Simulation summary

When an O vacancy with added H near the interface of SiO2 on the polar faces of 4H-SiC (3.1 Å into the amorphous SiO2 from interface 1, the Si face, (0001), of 4H-SiC against SiO2) is calculated with DFT-r2SCAN (remark: one site in one model; the same calculation in HSE06 missed its lab check), the Et − Ev (+1/0), 4H-SiC is 2.02 eV.